Q: What does PBEsol give for IrNiCuAl3 [P4mm]?
A: The lowest Γ-point phonon frequency excluding acoustic modes (imaginary reported as negative) is 108.2 1/cm, the phonon-limited basal-plane resistivity at 300 K is 8.957 micro-ohm cm, the phonon-induced electrical resistivity in the c direction at 300 K is 16.80 micro-ohm cm, the electron-phonon mass enhancement parameter λ is 0.190 and the electronic mean free path at T = 300 K is 20.27 nm.

Task: estimate the PET-OMat-S (machine-learned potential) result for cubic AuNb3 [#223] (biaxially strained by -1.5% in the (111) plane) (remark: without LO-TO splitting).
Answer: highest optical phonon frequency at Γ 241 1/cm

Task: estimate the HSE06 result for Pb3CdSTe3 [Amm2] (on the lattice of Pb3ZnSTe3).
Answer: calculated smallest valence-to-conduction band gap at the same k-point 0.955 eV

Task: estimate the HISS result for tetragonal sodium fluoride [#139].
Answer: calculated bandgap energy 8.44 eV
Experiment gives NaF (phase not stated) a band gap of 11.5 eV (single crystal, direct).

Task: estimate the HSE06 result for CaZnAl6 [P4/mmm].
Answer: DOS near EF (about ±0.2 eV) 0.223 states/eV per atom

Q: What does PBEsol give for orthorhombic Ru3AlTa [#63]?
A: The enthalpy of formation is -0.37 eV/atom.

Q: What does SCAN+rVV10 give for BaSrMg4Au2Ag2 [Amm2]?
A: The enthalpy of formation is -0.54 eV/atom.

Q: What does revPBE0 give for tetragonal Al2InN3 [#119]?
A: The calculated bandgap energy is 3.67 eV.

Q: What does r2SCAN+D3(BJ) give for trigonal ZrV2S5Te [#156]?
A: The volume is 20.4 Å³ per atom.

Q: What does r2SCANh give for rhombohedral Te2P2Se [#166] (lattice fixed to that of Te2As2Se)?
A: The calculated bandgap energy is 0.51 eV.

Task: estimate the HSE06 result for B2 HfCo.
Answer: calculated bandgap energy 0.00 eV

Q: What does PBEsol give for Lu2Pd2PBiO2 [P4mm]?
A: The lowest Γ-point phonon frequency excluding acoustic modes (imaginary reported as negative) is 38.34 1/cm.

Task: estimate the LDA result for orthorhombic barium carbonate [#40] (remark: doubtful: it includes the strain energy of another functional's geometry).
Answer: enthalpy of formation -2.45 eV/atom
When BaCO3 (witherite, Pnma) is measured, the formation enthalpy is -1219 kJ/mol (298 K).

Task: estimate the LAK result for triclinic AgCuBa2O8 [#1] (remark: doubtful: it includes the strain energy of another functional's geometry).
Answer: excess enthalpy over a mechanical mixture of P-1 BaCuO4 and P-1 BaAgO4 4.483 meV per atom

Task: estimate the HISS result for CaGeN [P4/nmm] (+1% uniaxial strain along [001]).
Answer: DOS near EF (about ±0.2 eV) 0.139 states/eV per atom, elastic strain energy 1.348 meV per atom and uniaxial stress σ (positive in tension) 2.722 GPa

Task: estimate the HSE06 result for cubic AlIn2AgF6 [#225].
Answer: volume 15.8 Å³ per atom

Task: estimate the HSE06 result for rhombohedral In2PSb [#160] (at p = 1.5 GPa).
Answer: calculated bandgap energy 0.00 eV

Task: estimate the PET-OMat-S (machine-learned potential) result for orthorhombic Pt3CuMo4 [#38].
Answer: incompressibility 246 GPa

Q: What does HSE06 give for monoclinic BiAlO3 [#12] (+2% equibiaxial strain in (001), other strain components zero)?
A: The lowest Γ-point phonon frequency excluding acoustic modes (imaginary reported as negative) is 69.07 1/cm.

Q: What does SCAN give for CoPtSi4 [P4/mmm] (remark: doubtful)?
A: The DOS near EF (about ±0.4 eV) is 0.245 states/eV per atom.

Q: What does SevenNet-l3i5 (machine-learned potential) give for tetragonal RhCa2N2 [#139]?
A: The incompressibility is 77 GPa.

Task: estimate the optB88-vdW result for tetragonal AgSrF4 [#140] (lattice fixed to that of CaAgF4).
Answer: calculated bandgap energy 0.00 eV

Q: What does PBEsol+SOC give for SrCoS2O8 [C2/m]?
A: The net magnetic moment μ is 0.25 Bohr magnetons per atom.

Q: What does LDA give for cubic SnMgCs2Cl6 [#225]?
A: The calculated smallest valence-to-conduction band gap at the same k-point is 3.224 eV.